First-principles data

[GGA-PBEsol] Ti₄MnRh₃(1 1 0) (P4/mmm), 10.5 Å film: density of states N(E) averaged over approximately EF ± 0.2 eV = 0.970 states/eV per atom
[vdW-DF3-opt1] SrRuPF(1 0 0) (P4/nmm), 8.0 Å film: density of states N(E) averaged over approximately EF ± 0.2 eV = 0.352 states/eV per atom
[HSEsol] Ti₂Pt₂In(1 0 0) (P4/mbm), 3.7 Å film: density of states N(E) averaged over approximately EF ± 0.2 eV = 0.811 states/eV per atom
[r²SCAN] V4AgS8 (I-4m2), (001) surface, 4.8 Å film: density of states N(E) averaged over approximately EF ± 0.2 eV = 0.577 states/eV per atom, spin polarisation near the Fermi level = 100 %, largest on-site spin moment = 1.365 μ_B
[OFR2] Ta₃Au₂ (I4/mmm): density of states N(E) averaged over approximately EF ± 0.2 eV = 0.606 states/eV per atom
[r²SCAN] LaRuFeSi₂(1 0 0) (I4̄m2), 6.2 Å film: density of states N(E) averaged over approximately EF ± 0.2 eV = 0.673 states/eV per atom, spin polarisation near the Fermi level = -13.98 %, largest on-site spin moment = 2.613 μ_B
[GGA-PBEsol] Pt4Cu5 (I4/mmm), (001) surface, 5.7 Å film: density of states N(E) averaged over approximately EF ± 0.2 eV = 0.986 states/eV per atom
[HSE] MgTi₂Nb(1 1 0) (P4/mmm), 4.7 Å film: density of states N(E) averaged over approximately EF ± 0.2 eV = 0.951 states/eV per atom
[r²SCAN] Cr₂ZnC(112̄0) (R3̄m), 7.0 Å film: density of states N(E) averaged over approximately EF ± 0.2 eV = 0.538 states/eV per atom, spin polarisation near the Fermi level = 27.24 %, largest on-site spin moment = 3.314 μ_B
[GGA-PBEsol] Sr₄CaZn(1 1 0) (P4/mmm), 11.1 Å film (remark: doubtful): density of states N(E) averaged over approximately EF ± 0.2 eV = 1.153 states/eV per atom
[HSE] Au₂Ag₈In(0 0 1) (C2/m), 12.5 Å film: density of states N(E) averaged over approximately EF ± 0.2 eV = 0.235 states/eV per atom
[GGA-PBEsol] Ti₅Mo₃(1 1 0) (P4/mmm), 11.2 Å film: density of states N(E) averaged over approximately EF ± 0.2 eV = 1.534 states/eV per atom
[LDA+SOC] SrTl₃, slab cut parallel to the (111) plane, about 8 Å thick, with Ca for the outermost Sr (remark: doubtful: the k-mesh, or the interpolation on it, may be too coarse): density of states N(E) averaged over approximately EF ± 0.2 eV = 0.550 states/eV per atom
[r²SCAN] FePt₄Zn(1 1 0) (P4/mmm), 7.7 Å film: density of states N(E) averaged over approximately EF ± 0.2 eV = 0.610 states/eV per atom, spin polarisation near the Fermi level = -17.27 %, largest on-site spin moment = 3.438 μ_B
[r²SCAN] La₂AgF₈(0 1 0) (C2/m), 16.9 Å film: density of states N(E) averaged over approximately EF ± 0.2 eV = 0.438 states/eV per atom
[r²SCAN] PdIn, slab cut parallel to the (001) plane, about 10 Å thick, with Sn for the outermost In (remark: doubtful): density of states N(E) averaged over approximately EF ± 0.2 eV = 0.341 states/eV per atom
[GGA-PBEsol] Ni₆Zn₂Ge, slab cut parallel to the (101̄0) plane, about 12 Å thick (on the ordered crystal's own axes), with Pt for the outermost Ni: density of states N(E) averaged over approximately EF ± 0.2 eV = 0.791 states/eV per atom
[HSE] HfIn₂(0 0 1) (I4₁/amd), 20.1 Å film: density of states N(E) averaged over approximately EF ± 0.2 eV = 0.293 states/eV per atom
[r²SCAN] CaMn2NP, (100) film, about 7 Å thick (on the ordered crystal's own axes), with Ni for the outermost Mn: density of states N(E) averaged over approximately EF ± 0.2 eV = 0.570 states/eV per atom, spin polarisation near the Fermi level = -15.50 %, largest on-site spin moment = 1.728 μ_B
[HSE12s] LaPdSi(112̄0) (P6₃/mmc), 6.3 Å film: density of states N(E) averaged over approximately EF ± 0.2 eV = 0.745 states/eV per atom
[HSE] Ti₄CuGa₅(1 1 0) (P4/m), 17.5 Å film: density of states N(E) averaged over approximately EF ± 0.2 eV = 0.426 states/eV per atom
[HSE] Ti₄SnN₂O (P6̄m2): density of states N(E) averaged over approximately EF ± 0.2 eV = 0.413 states/eV per atom
[r²SCAN] MgGa2 (I4/mmm), (110) surface, 8.6 Å film: density of states N(E) averaged over approximately EF ± 0.2 eV = 0.375 states/eV per atom
[BLYP] Ta3WMo8 (Immm), (001) surface, 9.5 Å film: density of states N(E) averaged over approximately EF ± 0.2 eV = 0.899 states/eV per atom
[HISS] Sc₂Au₂Zn₃, slab cut parallel to the (100) plane, about 9 Å thick (on the ordered crystal's own axes), with Cu for the outermost Au: density of states N(E) averaged over approximately EF ± 0.2 eV = 0.463 states/eV per atom
[r2SCAN+SOC] HfGaAl (P4/nmm), (100) surface, 3.8 Å film (remark: doubtful): density of states N(E) averaged over approximately EF ± 0.2 eV = 0.852 states/eV per atom
[HSE] orthorhombic YPdAl(0 0 1), 11.5 Å film: density of states N(E) averaged over approximately EF ± 0.2 eV = 0.543 states/eV per atom
[optB86b-vdW] WO2 (Fm-3m), (110) surface, 13.8 Å film: density of states N(E) averaged over approximately EF ± 0.2 eV = 0.690 states/eV per atom
[GGA-PBEsol] IrInO₄(0 0 1) (P2₁/c), 13.1 Å film: density of states N(E) averaged over approximately EF ± 0.2 eV = 0.491 states/eV per atom
[HSE] Nb₅S₄(1 0 1) (I4/m), 9.3 Å film: density of states N(E) averaged over approximately EF ± 0.2 eV = 0.402 states/eV per atom
[GGA-PBEsol] TiFe₂Rh, slab cut parallel to the (110) plane, about 8 Å thick, with Mn for the outermost Fe (remark: doubtful): density of states N(E) averaged over approximately EF ± 0.2 eV = 0.933 states/eV per atom, spin polarisation near the Fermi level = -36.18 %, largest on-site spin moment = 3.398 μ_B
[r²SCAN] NdCo2As2 (I4/mmm): density of states N(E) averaged over approximately EF ± 0.2 eV = 0.622 states/eV per atom, spin polarisation near the Fermi level = 27.20 %, largest on-site spin moment = 2.813 μ_B